Relaxed structures from a DFT study of the aqueous cleavage of the W-O bond of WO2(OH)-OWO2OH (a cluster model of WO3) by HF2⁻; 4 further explicit waters

They can include metastable forms and fragments. Learned potentials proposed many of the starting structures.

The reactants' complex (2 F, 11 H, 11 O and 2 W atoms, charge -1, singlet), relaxed in B3LYP-D4 in a continuum of water:
26
pbc="F F F"
O -2.648 0.9 1.049
W -2.05 -0.391 0.003
O -1.657 -1.793 1.001
O -3.319 -0.835 -1.164
O -0.526 0.183 -0.895
W 1.198 1.001 -1.308
O 0.962 1.312 -2.996
O 0.897 2.543 -0.542
O 3.13 0.989 -1.385
F -5.506 -1.784 -1.648
F 0.749 1.429 2.918
O 1.533 -1.245 -1.768
O 0.963 -2.452 0.567
O 1.737 0.142 0.773
O -0.742 2.756 1.625
H -4.611 -1.396 -1.444
H 3.581 0.803 -0.545
H 0.065 2.04 2.387
H 1.326 -1.847 -1.005
H 2.451 -1.44 -2.02
H 0.002 -2.388 0.784
H 1.294 -3.275 0.958
H 1.375 0.607 1.564
H 1.528 -0.817 0.886
H -0.227 2.807 0.782
H -1.504 2.153 1.423

The products' complex (2 F, 11 H, 11 O and 2 W atoms, charge -1, singlet), relaxed in B3LYP-D4 in a continuum of water:
26
pbc="F F F"
O 0.806 3.137 1.362
W 1.055 2.592 -0.305
O -0.586 1.865 -0.944
O 1.548 3.964 -1.288
O 2.338 1.379 -0.353
W -0.683 -1.905 -2.569
O -2.119 -1.892 -1.254
O 0.633 -2.421 -1.563
O -0.658 -0.166 -2.674
F -1.801 -3.29 -3.384
F 0.217 -2.149 -4.271
O 0.043 -0.696 2.204
O 1.912 -1.155 0.549
O -1.904 0.022 0.722
O 0.825 1.422 3.44
H 0.198 1.739 4.108
H -0.577 1.174 -1.66
H 1.506 -1.624 -0.214
H 0.331 0.133 2.735
H 0.815 -0.911 1.54
H 2.124 -0.25 0.21
H -2.516 -2.738 -0.99
H -0.768 -0.418 1.622
H -1.519 0.769 0.212
H -2.036 -0.686 0.047
H 0.818 2.107 2.72

An intermediate (2 F, 11 H, 11 O and 2 W atoms, charge -1, singlet), relaxed in B3LYP-D4 in a continuum of water:
26
pbc="F F F"
O 1.225 2.418 1.323
W -0.269 2.264 0.432
O 0.098 2.011 -1.379
O -1.171 3.742 0.596
O -1.247 0.874 1.13
W -2.102 -0.875 1.479
O -0.813 -1.538 -0.284
O -3.352 -0.698 0.276
O -2.895 -0.414 2.955
F -0.314 -1.32 2.352
F -2.327 -2.788 1.67
O 1.9 -1.288 -0.304
O -1.456 -0.122 -2.491
O 2.167 0.713 -2.103
O 2.106 -0.172 2.134
H 1.225 -0.553 2.345
H 0.948 1.511 -1.693
H -1.068 0.728 -2.198
H 2.43 -2.096 -0.383
H 2.109 -0.904 0.591
H -2.413 0.03 -2.498
H -1.066 -1.075 -1.128
H 2.059 0.364 -3.002
H 0.176 -1.494 -0.235
H 2.136 -0.079 -1.503
H 1.913 0.764 1.919

An intermediate (2 F, 11 H, 11 O and 2 W atoms, charge -1, singlet), relaxed in B3LYP-D4 in a continuum of water:
26
pbc="F F F"
O -0.509 2.257 -2.159
W 0.284 0.744 -1.761
O -0.127 -0.477 -2.951
O 2.135 1.036 -1.726
O -0.304 0.174 -0.16
W -1.286 -0.573 1.546
O -1.587 -2.152 0.863
O -1.87 -0.689 3.18
O -2.805 0.398 0.862
F 0.603 -0.952 2.005
F 3.554 -0.97 -1.03
O -1.101 3.445 0.372
O -0.529 1.536 2.162
O -0.07 -2.912 -1.373
O 2.014 -2.314 0.126
H 2.742 0.263 -1.497
H -2.823 0.577 -0.092
H 2.797 -1.626 -0.459
H -0.56 4.243 0.475
H -0.911 3.126 -0.537
H -0.719 2.259 1.497
H -0.906 1.839 3.003
H -0.727 -2.691 -0.676
H -0.139 -2.178 -2.017
H 1.26 -2.572 -0.497
H 1.584 -1.791 0.843

An intermediate (2 F, 11 H, 11 O and 2 W atoms, charge -1, singlet), relaxed in B3LYP-D4 in a continuum of water:
26
pbc="F F F"
O -1.293 -0.677 -2.329
W -0.489 -1.607 -1.087
O 0.643 -2.599 -1.958
O -1.895 -2.906 -0.755
O 0.723 -0.277 -0.45
W 2.279 0.569 0.234
O 0.255 -2.546 0.914
O 2.112 2.054 -0.688
O 3.493 -0.325 -0.631
F 3.476 1.324 1.574
F 2.03 -0.811 1.759
O -1.798 -0.517 0.522
O -0.353 2.114 -2.149
O -1.447 2.129 0.314
O 0.776 1.581 1.714
H -0.07 1.855 1.267
H -2.101 2.82 0.496
H 0.555 2.078 -1.779
H -2.733 -0.771 0.48
H -1.77 0.476 0.467
H -0.588 1.183 -2.336
H -0.439 -2.696 1.576
H -1.137 2.251 -0.624
H 0.926 -1.952 1.342
H 0.517 0.99 2.438
H -1.673 -3.74 -0.313

An intermediate (2 F, 11 H, 11 O and 2 W atoms, charge -1, singlet), relaxed in B3LYP-D4 in a continuum of water:
26
pbc="F F F"
O 0.277 -0.472 2.497
W 0.381 -1.297 0.94
O 1.843 -2.275 0.927
O -1.012 -2.361 0.757
O 0.458 -0.006 -0.492
W -1.062 1.149 -1.806
O -2.197 0.965 0.071
O 0.177 1.08 -3.018
O -2.34 1.997 -2.605
F -0.349 2.608 -0.784
F -1.76 -0.623 -2.016
O -1.28 1.78 2.413
O 4.259 -1.184 0.129
O -3.488 -1.234 0.779
O 2.815 0.72 -1.154
H 3.428 0.04 -0.766
H 2.917 0.649 -2.116
H 4.713 -1.82 -0.444
H -0.667 1.019 2.554
H -0.707 2.56 2.349
H 3.459 -1.658 0.455
H -1.845 1.329 0.937
H -2.661 -1.776 0.795
H -2.734 0.147 0.288
H 1.411 0.282 -0.772
H -4.037 -1.622 0.081

An intermediate (2 F, 11 H, 11 O and 2 W atoms, charge -1, singlet), relaxed in B3LYP-D4 in a continuum of water:
26
pbc="F F F"
O 2.183 -0.403 -1.758
W 0.783 -1.28 -1.188
O 1.425 -2.663 -0.366
O 0.191 -2.211 -2.776
O 0.492 -0.103 0.386
W 0.934 2.121 0.806
O 2.656 1.66 0.105
O 0.118 2.446 -0.726
O 1.307 3.706 1.402
F 1.5 1.195 2.531
F -0.82 1.882 1.713
O -1.332 -1.804 -0.516
O -2.672 0.145 0.671
O 0.181 -1.13 2.827
O -0.47 0.378 -2.192
H -0.322 1.242 -1.701
H -3.206 0.658 0.045
H -0.196 -1.692 -3.498
H -1.863 -1.064 -0.089
H -1.893 -2.201 -1.2
H -2.019 0.784 1.032
H 2.671 0.96 -0.585
H 0.749 -1.9 2.986
H 0.297 -0.598 1.229
H 0.735 -0.352 3.051
H -1.428 0.226 -2.189

An intermediate (2 F, 11 H, 11 O and 2 W atoms, charge -1, singlet), relaxed in B3LYP-D4 in a continuum of water:
26
pbc="F F F"
O -1.191 -2.859 1.261
W -1.313 -1.724 -0.051
O -1.232 -2.706 -1.483
O -3.224 -1.426 0.107
O 0.5 -1.038 -0.086
W 2.221 -0.371 0.211
O 2.755 -0.166 -1.442
O 3.046 -1.81 0.729
O 1.211 1.684 0.058
F -1.273 2.079 0.312
F 3.452 0.866 1.07
O 1.299 -0.134 2.315
O -1.316 -0.037 1.65
O -1.594 0.138 -1.364
O 0.472 0.283 -3.095
H 0.555 1.154 -3.512
H 1.665 2.379 0.558
H 0.219 1.85 0.168
H 0.31 -0.07 2.25
H 1.595 0.63 2.836
H -2.064 -0.123 2.262
H -1.379 0.882 1.226
H -0.847 0.213 -2.021
H -1.551 0.974 -0.82
H 1.3 0.171 -2.579
H -3.616 -0.841 -0.56

The products' complex (2 F, 11 H, 11 O and 2 W atoms, charge -1, singlet), relaxed in B3LYP-D4 in a continuum of water:
26
pbc="F F F"
O -0.094 -2.014 1.018
W -1.213 -1.151 2.086
O -0.443 0.362 2.658
O -1.577 -2.161 3.468
O -2.826 -0.793 1.211
W 0.716 2.001 -1.364
O 1.39 3.086 -2.53
O -1.017 1.996 -1.556
O 1.126 0.361 -2.192
F 1.571 1.611 2.698
F 0.668 3.254 0.132
O 1.986 1.172 0.127
O -0.252 -1.829 -1.733
O 2.467 -1.345 0.356
O -3.014 0.168 -1.191
H -3.857 0.629 -1.32
H 0.623 -0.492 -1.998
H 0.681 1.062 2.705
H 1.888 1.471 1.066
H 2.201 0.174 0.144
H 0.189 -2.614 -2.092
H -0.244 -1.953 -0.755
H 1.571 -1.676 0.61
H 2.666 -1.775 -0.49
H -2.887 -0.399 0.275
H -2.318 0.853 -1.334

The products' complex (2 F, 11 H, 11 O and 2 W atoms, charge -1, singlet), relaxed in B3LYP-D4 in a continuum of water:
26
pbc="F F F"
O -0.421 -3.233 -1.835
W -0.749 -2.625 -0.239
O -0.483 -3.98 0.814
O -2.694 -2.697 -0.17
O 0.967 -1.682 0.051
W 0.322 2.216 0.539
O 1.399 0.922 -0.392
O 0.825 3.578 -0.424
O -1.259 1.795 -0.075
F -0.293 3.272 2.057
F 0.351 0.79 2.027
O -1.21 -1.269 1.579
O -1.286 -0.668 -1.289
O 2.323 2.622 1.742
O 0.606 0.28 -2.957
H 1.012 0.686 -2.158
H -0.648 -0.397 -2.004
H -3.158 -2.055 -0.73
H -2.126 -0.955 1.631
H -0.624 -0.488 1.758
H -1.394 0.145 -0.742
H 1.247 -0.042 -0.182
H 2.522 1.929 2.394
H 1.37 -1.85 0.918
H 3.111 2.677 1.176
H 0.29 1.026 -3.49

The reactants' complex (2 F, 11 H, 11 O and 2 W atoms, charge -1, singlet), relaxed in B3LYP-D4 in a continuum of water:
26
pbc="F F F"
O 3.444 -0.042 1.323
W 1.828 0.244 0.283
O 2.017 1.908 -0.182
O 2.323 -0.665 -1.129
O -0.07 0.075 0.075
W -1.544 -0.993 -0.513
O -0.941 -2.525 0.096
O -2.772 -0.539 0.627
O -2.742 -1.586 -1.919
F -1.449 3.029 -0.143
F -0.821 2.632 2.018
O 1.341 -1.76 1.42
O 1.13 0.984 2.343
O -0.078 -1.301 -2.341
O -1.805 0.976 -1.677
H -1.133 2.822 0.931
H -2.359 -1.939 -2.737
H 3.507 0.391 2.189
H 2.075 -2.393 1.451
H 0.571 -2.232 1.019
H 0.352 1.611 2.256
H 0.843 0.272 2.938
H -0.231 -0.668 -3.062
H 0.858 -1.159 -2.064
H -1.67 1.785 -1.103
H -2.673 1.072 -2.1

The reactants' complex (2 F, 11 H, 11 O and 2 W atoms, charge -1, singlet), relaxed in B3LYP-D4 in a continuum of water:
26
pbc="F F F"
O 3.341 0.668 1.346
W 2.011 0.036 0.074
O 3.016 0.164 -1.335
O 2.003 -1.686 0.421
O 0.27 0.139 -0.706
W -1.027 -0.664 -1.878
O 0.028 -1.009 -3.22
O -1.915 0.747 -2.374
O -2.453 -1.946 -2.227
F -1.625 1.373 1.65
F -0.944 3.086 0.258
O 0.742 0.318 2.041
O 1.587 2.295 0.069
O -2.146 -0.684 0.16
O -0.228 -2.596 -0.82
H -1.291 2.321 0.892
H -2.235 -2.89 -2.208
H 3.041 0.799 2.259
H 0.612 -0.525 2.503
H -0.165 0.711 1.927
H 0.648 2.609 0.094
H 2.068 2.804 0.741
H -3.105 -0.804 0.08
H -2.001 0.114 0.74
H 0.614 -2.424 -0.325
H -0.848 -2.954 -0.165
